First-principles data

Task: estimate the r2SCAN+rVV10 result for the band of the Zn-O stretch of OH bonded to Zn (mixed with the Zn-O stretch of O bonded to Si and Zn; motion of the slab's own bonds; one mode per cell) at the reacting site before the step Zn-O-H* + Hf(NMe2)4 → Zn-O-Hf(NMe2)3* + HNMe2 (earlier: ZnMe2 binds at O-H and loses Me as CH4, then H2O replaces the grafted group's Me with OH, releasing CH4) on α-cristobalite SiO₂(101) slab bearing 4.9 single silanols (≡Si-OH) per square nanometer of surface (A_cell = 1.6 nm²) (remark: such values missed their lab check in r2SCAN+rVV10; less sure, as it couples to atoms that were held).
Answer: ω_harm 671 1/cm and harmonic wavenumber after deuteration (H → D) 659 1/cm